First-principles data

Calculations on the etch step *NbO + *Cl → NbOCl(g) (the Nb is an adatom, and takes Cl from the terrace) on Cl-covered Nb(110) (4.9 Cl atoms per nm² on the terrace) (1.23 nm^2 surface supercell) with rev-vdW-DF2//r2SCAN+rVV10 (remark: not checked against measurements; its electronic state is in doubt; the open-shell product is less sure) yield a ΔEr for forming the separated products of 5.28 eV.
With rev-vdW-DF2, we obtain for CH₃CCHCCH₂* dissociation to CH₃CCHCCH* + H* on the CoAl(110) surface exposing both Al and Co (remark: not checked against measurements) a reaction energy relative to isolated adsorbed species, without coadsorbate interactions of -0.69 eV.
With r2SCAN with semicore states, we obtain for an O atom (bonded to 2 Ga and 1 Zn at 1.85 to 2.00 Å) in amorphous ternary oxide containing gallium and zinc in a mole ratio of 1 to 2 (quenched sample no. 1, free of defects) (remark: such values missed their lab check; a learned potential made the glass; the sign means little, as η is near 1) a C_Q(¹⁷O) of -5.52 MHz.
Calculations on an inhibitor layer of pentanenitrile (bound by BuCN → C5H8N* + ½ H2) on pristine Ru(0001) (simulation cell cross-section 1.57 nm²) with r2SCAN+rVV10 (remark: this method missed its lab check on layers' densities and losses) yield a maximum coverage before sites run out or added molecules gain over 1.4 eV less than the first of 2.5 molecules per nm².
Calculations on gaseous InH2Cl⁻ (doublet, anion of: chlorodihydridoindium) with ωB97X-D3(BJ) yield a ZPVE of 0.307 eV.
Calculations on an In atom (bonded to 5 O; 2.67 Å from the defect) at interstitial H (charge +1; as a hydroxyl; nearest metals Zn at 2.4 Å, Zn at 2.6 Å, In at 2.7 Å, In at 2.7 Å and In at 2.8 Å) in amorphous InGaZnO_x (In/Ga/Zn molar ratio 2/2/1) with r²SCAN (remark: not checked against measurements; a learned potential made the glass; without the cell's charged background, about 0.2 eV higher per unit of positive charge; with the core hole its sign may differ) yield an initial-state In 1s core-level binding energy shift relative to the In average in the defect-free film of -0.36 eV and an In 1s binding energy shift without final-state effects, relative to the same atom in the absence of the defect of 0.05 eV.
Calculations on Bᵢ in C (Fd3̄m) (N_defect = 1e20 cm^-3, charge state +1, free-carrier scattering omitted) with r2SCAN + T-matrix and Boltzmann transport (remark: this method missed its lab check on dopants that give free carriers) yield a κ_lat(200 K) of 1040 W/m-K, a κ_lat(400 K) of 468 W/m-K and a κ_lat(600 K) of 402 W/m-K.
With DD-r2SCAN, we obtain for Oᵢ in 4H-SiC (spin state with total moment 1 μB for defect charge -1 and 0 μB for defect charge -2, metastable form of the defect at charge -1) (remark: one charge is never the lowest (negative U); the carrier changes its orbital on the way; from an extrapolated curve; such barriers missed their lab check, and real ones can be far lower) a hole capture barrier Eb (classical, CCD, initial charge state q = -2) of 0.13 eV.
With rev-vdW-DF2, we obtain for the surface reaction Mo(NH)F₂(ads) → Mo(NH)F(ads) + F(ads) on the Mo/N-terminated (001) plane of β-Mo₂N (remark: this method missed its lab check) an energy barrier for the surface reaction from the adsorbed initial state of 0.44 eV.
Calculations on an O atom (bonded to 2 Ga and 1 Zn; 3.64 Å from the defect) at an O vacancy (charge +2; the missing O was bonded to 1 In and 2 Zn; nearest metals Zn at 2.6 Å, Zn at 2.7 Å, In at 3.1 Å, Zn at 3.5 Å and Ga at 3.6 Å) in amorphous InGaZnO₄ generated with a cooling rate of 270 K/ps with r²SCAN (remark: not checked against measurements; a learned potential made the glass; includes a lasting rearrangement of the glass; without the cell's charged background, about 0.2 eV higher per unit of positive charge; with the core hole its sign may differ) yield an initial-state O 1s core-level binding energy shift relative to the O average in the defect-free film of 0.64 eV and an O 1s binding energy shift without final-state effects, relative to the same atom in the absence of the defect of 0.43 eV.
Calculations on the gas-phase dissociative electron attachment e⁻ + MoMeF2 → MoF2 + CH3⁻ with r2SCAN-D4//ωB97X-D3(BJ) (remark: not checked against measurements) yield a minimum energy thermochemically required for the reaction at 0 K of 2.64 eV.
With r2SCAN+rVV10, we obtain for Ga-site Si in free-standing GaS single layer (remark: not checked against measurements) a formation energy when neutral (from diamond-structure Si and solid Ga) of 2.03 eV.
Calculations on the substitutional-interstitial Zr-H pair (Zr on the Cu site) in Cu (Fm3̄m) (108-atom host supercell) with RPBE on rescaled r2SCAN geometries (remark: not checked against measurements) yield a binding energy Eb in the most energetically favorable arrangement identified (positive values indicate attraction) of 0.090 eV.
Calculations on one CH4 molecule in organosilicate glass (SiCOH) with 25% of its bridges as Si-CH₂-Si (Si₃₂C₁₆O₄₈H₃₂ model) (at the migration bottleneck of one glass model, centred 1.63 Å from the nearest atom before gas insertion, tightest contact 1.97 Å from guest H to host H) with rev-vdW-DF2 on r2SCAN+rVV10 geometries (remark: not checked against measurements; the glass is a bond-switching model; one of the path's saddles is unconfirmed, so the barrier may be too low) yield a gas permeation barrier, taken as the maximum insertion energy along the easiest path through the glass with respect to the free gas of 0.42 eV and a diffusion barrier (highest point on the lowest-barrier path through the glass, relative to the lowest-energy site) of 0.73 eV.
Calculations on Pca2₁ ZrO₂ with 3.12% Y on cation sites and 1.56% F on anion sites (fully relaxed, one Zr₃₁YO₆₃F SQS, uniform shift-across (SA) switching path through Pbcm, O passing through the cation planes) with r2SCAN+rVV10 yield an average displacement of the anions with respect to the cations of 0.702 angstrom and an effective charge per anion over the polarization reversal path of -1.99 e.
With LAK on r2SCAN geometries, we obtain for Si (Fd-3m) doped with 0.463 at.% substitutional As (2.3×10²⁰ cm⁻³) (neutral dopants on a regular lattice, r2SCAN cell of the dopant-free crystal, SOC off) (remark: the same calculation in HSE06 missed its lab check) a theoretical electron-induced band gap change in the pristine host (jellium model, equal carrier density) of -0.001 eV, an optical effective mass of the undoped host with the same number of electrons added in a jellium background of 0.317 mₑ and a bare plasma energy of the jellium-doped host at the same electron density of 0.999 eV.
Calculations on Hg on Hf's site in monoclinic HfO2 (P21/c) (charge -2, atom: Hf with 7 O at 1.95 to 2.32 Å, 3.9 Å from the defect) with PBEsol ΔSCF on r2SCAN geometries (remark: such values missed their lab check, which had only other elements; the frozen core may make Hf's shifts 10 to 20% too large) yield a ΔEB(Hf 4f) relative to the perfect crystal of -0.58 eV.
With ωB97M-V//ωB97X-D3(BJ), we obtain for gaseous TaCl3Br (name: bromotrichlorotantalum) an E(cation//cation) − E(cation//neutral) of -0.45 eV.
With B3LYP-D4/C-PCM with no outer waters, we obtain for the aqueous [Fe(C₅H₇O₂)(OH)(H₂O)₃]⁺ ion (octahedral, sextet, ligand bound by 2 carbonyl O; ligand, in any protonation state: acetylacetonate) a shortest bond length from Fe to the ligand's carbonyl O of 1.975 Å, a longest bond length from Fe to the ligand's carbonyl O of 2.023 Å, a Fe–OH bond length of 1.862 angstrom, a d_min(Fe–OH2) of 2.142 angstrom and a greatest iron–oxygen bond length to an aqua ligand of 2.153 angstrom.
With TASK on r2SCAN geometries, we obtain for SiGe (F-43m) with In on 6.25% of the Si sites (1.5×10²¹ cm⁻³) (ordered alloy, periodic array of neutral dopants, at the undoped r2SCAN lattice, no spin-orbit coupling) (remark: the same calculation in HSE06 missed its lab check) a theoretical shift in bandgap energy from the undoped to the doped crystal (host-like band edges) of -0.180 eV.
With CCSD(T)//ωB97X-D3(BJ), we obtain for the reaction SnF₂Br₂(g) + e⁻ → SnF₂Br⁺(g) + Br⁻(g) + e⁻ (remark: not checked against measurements) a minimum energy thermochemically required for the reaction at 0 K of 9.05 eV.
With r2SCAN on r2SCAN+rVV10 geometries, we obtain for bulk brookite (Pbca) TiO2 (remark: not checked against measurements; these methods wrongly put other TiO2 phases below rutile) a total energy minus that of the bulk rutile (P42/mnm) phase of -28.7 meV per cation.
With B3LYP-D4/C-PCM, we obtain for the second transition state in the aqueous cleavage of the Si-Br bond of Si(SiH3)3-Br (a cluster model of silicon after a halogen's etch) by water (helped by HF) (3 further explicit waters, etchant at 1 mol/L, associative path; at this point: Si-Br breaks and 2 H transfers) a Si(central)–Br(leaving) bond length of 3.010 angstrom and an imaginary frequency magnitude of 470 1/cm.
With r²SCAN, we obtain for La7 Ni3 (P6₃mc) (cell and coordinates from the r²SCAN meta-GGA) a ⟨vF⟩ of 2.12 ×10⁵ m/s.
Calculations on the Se + Au system (two neutral atoms in free space) (b = 0 trajectory on the lowest electronic state found, as a function of relative translational energy) with scalar-relativistic MP2 (remark: not checked against measurements) yield a minimum interatomic separation R_min in a collision at 1 eV of 1.835 angstrom, a minimum interatomic separation R_min in a collision at 3 eV of 1.757 angstrom, a minimum interatomic separation R_min in a collision at 10 eV of 1.607 angstrom, a minimum interatomic separation R_min in a collision at 30 eV of 1.411 angstrom, a minimum interatomic separation R_min in a collision at 100 eV of 1.164 angstrom and a minimum interatomic separation R_min in a collision at 300 eV of 0.935 angstrom.
With DD-PBE0 on r2SCAN+rVV10 geometries, we obtain for B1 MgO with 2 substitutional Be on the Mg sublattice per 16-formula-unit supercell ((111) epilayer at -1% biaxial strain, single SQS cell of P1 symmetry) (remark: not checked against measurements) a theoretical bandgap energy of 8.01 eV.
Calculations on the fcc Ir(111) / one sheet of h-BN / fcc Ir(111) junction (listed from the bottom up, matched at 13:16:13 surface cells, strained by up to 1.2%, each crystal's close-packed rows turned from the last one's by 14° then 14°, the two leads twinned, taking the sheet's zigzag rows) with r2SCAN+rVV10 (remark: the same calculation in r2SCAN missed its lab check; an idealized interface) yield a work of adhesion (between the h-BN and the upper Ir) of 0.63 J/m².
With B2GP-PLYP-D3(BJ)//ωB97X-D3(BJ), we obtain for the gas-phase dissociative ionization e⁻ + GeH2MeCl → GeHMeCl + H⁺ + 2 e⁻ (remark: not checked against measurements) a minimum energy thermochemically required for the reaction at 0 K of 17.04 eV.
Calculations on SiF3I adsorbed on Ru/Si-terminated CsCl-type RuSi(110) with r2SCAN+rVV10//rev-vdW-DF2 (remark: the same calculation in rev-vdW-DF2 missed its lab check on binding energies) yield an adsorption Gibbs free energy ΔG_ads(T, p) at T = 200 °C and p = 10 Pa, harmonic approximation of 0.62 eV, an adsorption Gibbs free energy ΔG_ads(T, p) at T = 300 °C and p = 10 Pa, harmonic approximation of 0.86 eV and an adsorption Gibbs free energy ΔG_ads(T, p) at T = 400 °C and p = 10 Pa, harmonic approximation of 1.10 eV.
Calculations on an O atom (bonded to 2 Si at 1.63 to 1.65 Å with an angle of 110°; 3.6 Å into the amorphous Si2N2O from the interface) in a stack of Si₂N₂O film on the Si(001) substrate with HSE (remark: one small model of the interface) yield a net charge on O from ground-state IAO population analysis of -0.92 e.
Calculations on one CH4 molecule in P-doped silica glass (PSG, atomic P/Si = 1/8, Si₃₂P₄O₇₄ supercell) (at the bottleneck of one simulation cell, within a ring of 9 Si, 1 P and 10 O, centered 2.23 Å from the nearest atom of the unperturbed glass, shortest contact H···O 2.01 Å) with PBE0-D3(BJ) on r2SCAN+rVV10 geometries (remark: not checked against measurements; the glass is a bond-switching model) yield a gas permeation barrier, taken as the maximum insertion energy along the easiest path through the glass with respect to the free gas of 1.17 eV and a diffusion barrier (highest point on the lowest-barrier path through the glass, relative to the lowest-energy site) of 1.27 eV.
Calculations on an O atom (bonded to 2 In and 1 Zn; 2.95 Å from the defect) at an O vacancy holding one H (charge +1; as H on metal; the missing O was bonded to 3 In and 1 Zn; nearest metals In at 1.9 Å, In at 2.2 Å, In at 2.3 Å, Ga at 3.5 Å and Zn at 3.5 Å) in amorphous InGaZnO_x (In/Ga/Zn molar ratio 2/1/1) with r²SCAN (remark: not checked against measurements; a learned potential made the glass; includes a lasting rearrangement of the glass; without the cell's charged background, about 0.2 eV higher per unit of positive charge; with the core hole its sign may differ) yield an initial-state O 1s core-level binding energy shift relative to the O average in the defect-free film of -0.69 eV and an O 1s binding energy shift without final-state effects, relative to the same atom in the absence of the defect of 0.04 eV.